DFT results

1. clean RuAl(110) surface, surface Ru atom (bonded to 6 Al and 4 Ru, and to C of the adsorbate; 0.1 Å above the adsorbate-free surface's top heavy atom; one of 2 alike) beside reacted HfCp(NMe2)3 (split into C11H22HfN3 (on Al and Ru) and H (on Ru)), coverage 1.00 × 10¹⁴ cm⁻²: PBEsol ΔSCF on r²SCAN+rVV10 geometries (remark: its lab check passed, but had no case like this; its calibration, in a metal, may not carry over; other products may be lower) BE(Ru 3d5/2) relative to the Fermi edge with single-line experimental calibration 278.63 eV